Simulation summary

formula & space group & method & net magnetization [Bohr magnetons per atom] \\
\hline
Li$_{10}$Ti$_{3}$Si$_{2}$O$_{15}$ & Cmc2$_{1}$ & r2SCAN & 0.00 \\
Li$_{5}$Co$_{2}$Cr$_{3}$O$_{10}$ & P$\bar{1}$ & PBE & 0.15 \\
G-phase Nb$_{6}$Co$_{16}$Ge$_{7}$ & - & r2SCAN & 0.00 \\
CsBH$_{4}$S$_{4}$ & P4/n & r2SCAN & 0.00 \\
NaY$_{2}$InTe$_{4}$ & C2/m & HSEsol & 0.00 \\
silver hexathiohypodiphosphate & P$\bar{1}$ & r²SCAN+D4 & 0.00 \\
URuPtGaSi & P4/nmm & r2SCAN & 0.00 \\
UV$_{2}$O$_{6}$ & P$\bar{1}$ & r²SCAN+U & 0.44 \\
LaNiO3 & Pnma & r²SCAN+U & 0.20 \\
chlorine nitrate & P2$_{1}$2$_{1}$2$_{1}$ & r²SCAN+D4 & 0.00 \\
Ag2FeO3 & C2 & r2SCAN & 0.67 \\
NaTlCr$_{2}$O$_{4}$ & C2/m & PBE & 0.00 \\
ScOsBe$_{2}$B$_{2}$ & Cmmm & r2SCAN & 0.00 \\
RbZn$_{2}$PS & I4mm & r2SCAN & 0.00 \\
POCl3 & Pnma & r²SCAN+D4 & 0.00 \\
barium titanium trisulfide & Cm & r2SCAN & 0.00 \\